RuPtAgAl in F-43m by PBEsol+DMFT → largest lasting moment of a d shell in the paramagnet 0.454 μB, largest instantaneous moment of a d shell 1.553 μB, mass enhancement of the quasiparticles 1.294
Sn6H16O4P2 in P-1 by HSE06+D3(BJ) (remark: doubtful: it includes the strain energy of another functional's geometry) → energy of formation -0.18 eV per atom
PdPtB in Pmn21 by HISS → calculated band gap 0.00 eV
C15 PuPt2 by WC → density of states within about 0.2 eV of the Fermi level 2.668 states/eV per atom, spin polarisation near the Fermi level 85.36 %, largest spin moment on one atom 4.913 μB
Hf2RhAu3 in P4mm by PET-MAD-S 1.6 (machine-learned potential) → volume 17.8 Å³ per atom
Ru3Ge in Pm-3m by r²SCAN → density of states within about 0.2 eV of the Fermi level 1.075 states/eV per atom, mean Fermi velocity 2.952 10⁵ m/s, spin polarisation near the Fermi level -41.25 %, shear modulus (Hill average) 13.63 GPa, Young's modulus (Hill average) 39.99 GPa, elastic constant C11 215.8 GPa
Ta2NbMo3 in I4/mmm by r²SCAN → volume 16.7 Å³ per atom
PtSnSe3 in P1, ordered variant in P1 by MACE-MPA-0 (machine-learned potential) (remark: doubtful: it includes the strain energy of another functional's geometry) → energy relative to the C2/m order 124.0 meV/atom
Sr6Pt2Au in P-31m, +1.2% biaxial strain in the (0001) plane by optB88-vdW → energy relative to the unstrained cell 1.553 meV/atom, mean in-plane stress, positive in tension 0.495 GPa
MoFeCoGe in F-43m by PBEsol → bulk modulus 242 GPa
Zr4C2NO in P2/m by BEEF-vdW → density of states within about 0.4 eV of the Fermi level 0.285 states/eV per atom
RbKMgSnTe4 in I222 by MACE-MPA-0 (machine-learned potential) → volume 37.9 Å³ per atom
ordered AlP0.5Sb0.5 in P1 by SevenNet-0 (machine-learned potential) → energy relative to the I-42d order 15.47 meV/atom
H4MnO2Cl2 in C2/m, uniaxial strain ∥ [001]: -1.5% by PBEsol (remark: not the ground state; doubtful) → mean electron mass 2.12 electron masses
TiTaO4 in I-4m2 by LAK → calculated band gap 0.00 eV
CrI3 in Pm-3m by HSE06 → calculated band gap 0.00 eV [expt.: CrI3 (phase not stated): optical gap = 1.3 eV (single crystal, 1.5 K, absorption edge, in saturating magnetic field, optical absorption)]
Sc3PtNi2 in P4/mmm by OFR2 → volume 16.1 Å³ per atom
Ta4Co7Ag in R-3m, under uniaxial strain of -3% in the [1-100] direction, other dimensions fixed by HSE06 → net moment 1.32 μB per atom
Zr6FeNi in I4/mmm by WC → density of states within about 0.2 eV of the Fermi level 1.075 states/eV per atom, spin polarisation near the Fermi level -3.17 %, largest spin moment on one atom 0.708 μB
SnWS4 in R3m by rVV10 → shear modulus (Hill average) 25.93 GPa, Young's modulus (Hill average) 65.68 GPa, Poisson's ratio (Hill average) 0.267
Sc4AgGa2In in R-3m, under 12 GPa by v2-sregTM → calculated band gap 0.00 eV
PdS2I6 in P-1 by rev-vdW-DF2 → energy of formation -0.33 eV per atom
Sn2ZrPbO6 in P4mm, under 5 GPa by mTASK (remark: doubtful) → hole mass (harmonic mean over directions) 0.765 m_e
Mg2TiO4 in I-42d by B3LYP → calculated smallest direct gap 6.494 eV
MgAu5 in P-62m by MACE-MPA-0 (machine-learned potential) → volume 18.0 Å³ per atom
C12F8N4S2 in C2/m, under 3 GPa by PBE0 → calculated smallest direct gap 2.031 eV
Pt2Pb5 in R-3m by PBEsol → lowest optical phonon at the zone centre (negative if imaginary) 35.39 cm⁻¹
Y3SiN in Pm-3m by r²SCAN → density of states within about 0.2 eV of the Fermi level 0.531 states/eV per atom, shear modulus (Hill average) 68.32 GPa, Young's modulus (Hill average) 167.2 GPa, elastic constant C11 213.1 GPa, elastic constant C12 44.92 GPa, elastic constant C44 59.44 GPa
CuFeS2 in I-4, uniaxial strain ∥ [001]: +1.5% by PBEsol → net moment 0.00 μB per atom
LiLa2TaO6 in P21/c, +3.6% shear strain between [100] and [010] by PET-OMAD-S+D3(BJ) (machine-learned potential) → energy relative to the unstrained cell 2.561 meV/atom, shear stress 1.772 GPa
WRh in Pmma by PET-OMAD-S (machine-learned potential) → shear modulus (Hill average) 134.1 GPa, Young's modulus (Hill average) 347.9 GPa, Poisson's ratio (Hill average) 0.297, longitudinal speed of sound in a polycrystal 5.308 km/s, transverse speed of sound in a polycrystal 2.852 km/s, elastic Debye temperature 389.4 K
Fe5Co2 in C2/m by r²SCAN (remark: doubtful: it includes the strain energy of another functional's geometry) → energy of formation -0.10 eV per atom